{"formula": "Ge7SSe2Te4", "sg": "No. 8", "xc": "r²SCAN", "lattice constant a [Å]": 7.711, "b lattice parameter [Å]": 4.070, "lattice parameter c [Å]": 23.42}
{"formula": "Fe2P-type Pd2Ge", "xc": "PBEsol", "ΔEf [eV/atom]": -0.59}
{"formula": "BeZnSe2", "sg": "No. 115", "case": "sulfur dopant on a selenium site (SSe), substitution level 1/16", "xc": "r²SCAN", "lattice constant a [Å]": 3.799, "lattice parameter c [Å]": 5.451, "⟨dNN⟩ (dopant site, 4-fold coordination) [Å]": 2.252, "relative variation of the volume per atom [%]": -0.986}
{"formula": "FePtNi", "sg": "No. 99", "case": "neutral platinum monovacancy (VPt) (next to 5 Fe and 8 Pt), 24 atoms per supercell", "xc": "r²SCAN", "average DOS within approximately ±0.4 eV of the Fermi level [states/eV per atom]": 0.940, "spin polarization P close to the Fermi level [%]": -61.59, "net spin magnetization integrated over the cell [Bohr magnetons]": 31.98, "largest local magnetic moment (spin contribution) [Bohr magnetons]": 3.186}